First-principles data

r2SCAN+rVV10 gives Be2GeSiAs4 (space group P21) a theoretical density of 4.53 g/cc, an energy relative to the most stable decomposition products of 14 meV/atom and an atomization energy per atom of 3.87 eV/atom.

r2SCAN+rVV10 predicts that TaMgN₂ (space group I4₁/amd, #141) has a theoretical density of 9.59 g/cc, an energy relative to the most stable decomposition products of 72 meV/atom, an atomization energy per atom of 6.29 eV/atom and a D(EF) of 0.20 per eV per atom.

r2SCAN+rVV10 predicts that SnRh₂ZrSb₂ (space group P4̄m2, #115) has a theoretical density of 8.67 g/cc, an energy relative to the most stable decomposition products of 69 meV/atom, an atomization energy per atom of 5.18 eV/atom and a D(EF) of 0.23 per eV per atom.

DFT (r2SCAN) predicts that aluminum arsenate (AlAsO₄) (space group C222₁, #20) has a theoretical density of 3.03 g/cc, an energy relative to the most stable decomposition products of 12 meV/atom and an atomization energy per atom of 5.13 eV/atom. When AlAsO4 (trigonal, P3121) is measured, the density is 3.359 g/cm³.

DFT (r2SCAN) gives RuLa₂Si₃ (space group P6/mmm, #191) a theoretical density of 5.91 g/cc, an energy relative to the most stable decomposition products of 64 meV/atom, an atomization energy per atom of 5.49 eV/atom and a D(EF) of 0.58 per eV per atom.

DFT (r2SCAN) gives Pd5B (space group P21/c) a theoretical density of 10.86 g/cc, an energy relative to the most stable decomposition products of -3 meV/atom, an atomization energy per atom of 4.68 eV/atom and a D(EF) of 0.31 per eV per atom.

r2SCAN0 gives Sr₁₅BeO₃₂ (space group Cm, #8) a theoretical density of 4.58 g/cc and an energy relative to the most stable decomposition products of 61 meV/atom.

DFT (r2SCAN) predicts that CoFe₂Ge (space group Cmcm, #63) has a theoretical density of 8.30 g/cc, an energy relative to the most stable decomposition products of 95 meV/atom, an atomization energy per atom of 4.53 eV/atom and a D(EF) of 0.60 per eV per atom.

DFT (r2SCAN) gives NbTlO₄ (space group P2/c, #13) a theoretical density of 7.80 g/cc, an energy relative to the most stable decomposition products of -28 meV/atom and an atomization energy per atom of 5.35 eV/atom.

DFT (r2SCAN) predicts that AlCa₂LiSi₂ (space group Pmc2₁, #26) has a theoretical density of 2.26 g/cc, an energy relative to the most stable decomposition products of -44 meV/atom, an atomization energy per atom of 3.63 eV/atom and a D(EF) of 0.06 per eV per atom.

DFT (r2SCAN) gives TaSi₂N₄ (space group P6̄m2, #187) a theoretical density of 5.93 g/cc, an atomization energy per atom of 6.38 eV/atom and a D(EF) of 0.188 per eV per atom.

r2SCAN+rVV10 gives CuAg₂AsO₄ (space group P1, #1) a theoretical density of 6.59 g/cc, an energy relative to the most stable decomposition products of 74 meV/atom and an atomization energy per atom of 3.91 eV/atom.

DFT (r2SCAN) gives Zr₈Hf₈C₁₂F₉ (space group R3, #146) a theoretical density of 8.56 g/cc, an energy relative to the most stable decomposition products of 38 meV/atom, an atomization energy per atom of 7.20 eV/atom and a D(EF) of 0.11 per eV per atom.

DFT (r2SCAN) gives CuZr2N3 (space group R-3m) a theoretical density of 6.03 g/cc, an energy relative to the most stable decomposition products of 36 meV/atom and an atomization energy per atom of 6.31 eV/atom.

DFT (r2SCAN) predicts that Sc₂Te₂Se (space group Immm, #71) has a theoretical density of 5.01 g/cc, an energy relative to the most stable decomposition products of 50 meV/atom and an atomization energy per atom of 4.59 eV/atom.

r2SCAN+D4 predicts that HAsO3 (space group C2/c) has a theoretical density of 4.39 g/cc and an energy relative to the most stable decomposition products of 21 meV/atom.

r2SCAN+rVV10 predicts that Cs₅HI₄ (space group P4/m, #83) has a theoretical density of 4.44 g/cc, an energy relative to the most stable decomposition products of 38 meV/atom and an atomization energy per atom of 2.65 eV/atom.

DFT (r2SCAN) predicts that WMo7Re (space group C2/m) has a theoretical density of 12.34 g/cc, an energy relative to the most stable decomposition products of 30 meV/atom, an atomization energy per atom of 6.08 eV/atom and a D(EF) of 0.56 per eV per atom.

r2SCAN+rVV10 gives BePb₂₆S₂₇ (space group R3m, #160) a theoretical density of 7.35 g/cc, an energy relative to the most stable decomposition products of 24 meV/atom and an atomization energy per atom of 3.75 eV/atom.

DFT (r2SCAN) predicts that NiRu7B16 (space group Imm2) has a theoretical density of 7.34 g/cc, an energy relative to the most stable decomposition products of 47 meV/atom, an atomization energy per atom of 6.40 eV/atom and a D(EF) of 0.26 per eV per atom.

vdW-DF3-opt2 predicts that Tl₂Ge₂S₃ (space group R3̄m, #166) has a theoretical density of 6.44 g/cc and an energy relative to the most stable decomposition products of 62 meV/atom.

DFT (r2SCAN) gives La2O3 (space group C2/m) a theoretical density of 6.03 g/cc, an energy relative to the most stable decomposition products of 78 meV/atom and an atomization energy per atom of 6.88 eV/atom. When La2O3 (P-3m1) is measured, the density is 6.51 g/cm³ (approximate) and the cohesive energy is 7.052 eV per atom (heats of formation).

DFT (r2SCAN) predicts that Si₂O₄Se (space group R3̄m, #166) has a theoretical density of 2.54 g/cc, an energy relative to the most stable decomposition products of 42 meV/atom and an atomization energy per atom of 5.84 eV/atom.

DFT (r2SCAN) gives Cs₃Ge₉Si₁₄ (space group Pm3̄, #200) a theoretical density of 4.07 g/cc, an atomization energy per atom of 3.96 eV/atom and a D(EF) of 0.332 per eV per atom.

DFT (r2SCAN) predicts that SrGa2Se4 (space group Fddd) has a theoretical density of 4.74 g/cc, an energy relative to the most stable decomposition products of -60 meV/atom and an atomization energy per atom of 3.75 eV/atom.

DFT (r2SCAN) gives KTaSi2O7 (space group P4bm) a theoretical density of 4.18 g/cc, an energy relative to the most stable decomposition products of -2 meV/atom and an atomization energy per atom of 6.47 eV/atom.

r2SCAN+rVV10 gives HfNa₂GeO₅ (space group P2₁2₁2₁, #19) a theoretical density of 5.38 g/cc, an energy relative to the most stable decomposition products of 8 meV/atom and an atomization energy per atom of 5.63 eV/atom.

DFT (r2SCAN) predicts that quicklime (CaO) (space group Cmcm, #63) has a theoretical density of 3.12 g/cc, an energy relative to the most stable decomposition products of 96 meV/atom and an atomization energy per atom of 5.58 eV/atom. Experiment gives CaO (Fm-3m) a cohesive energy of 254 kcal/mol. Experiment gives CaO (lime, cubic, Fm-3m) a density of 3.32 g/cm³.

DFT (r2SCAN) predicts that Sr₃Ge₄Se (space group I4/mcm, #140) has a theoretical density of 4.80 g/cc, an energy relative to the most stable decomposition products of -4 meV/atom and an atomization energy per atom of 3.95 eV/atom.

r2SCAN+rVV10 predicts that Al2GeS4 (space group P-3m1) has a theoretical density of 2.85 g/cc, an energy relative to the most stable decomposition products of 106 meV/atom and an atomization energy per atom of 4.29 eV/atom.

DFT (r2SCAN) predicts that tetragonal chalcocite (copper(I) sulfide) has a theoretical density of 6.05 g/cc, an energy relative to the most stable decomposition products of 25 meV/atom and an atomization energy per atom of 3.78 eV/atom. As measured, Cu2S (P43212) has a density of 5.93 g/cm³ (tetragonal, quenched high-pressure form, specific gravity). As measured, Cu2S (phase not stated) has a cohesive energy of 3.55 eV per atom (heats of formation).

r2SCAN+rVV10 gives Zn₂SbB₃O₉ (space group P3̄c1, #165) a theoretical density of 4.92 g/cc, an energy relative to the most stable decomposition products of 64 meV/atom and an atomization energy per atom of 5.45 eV/atom.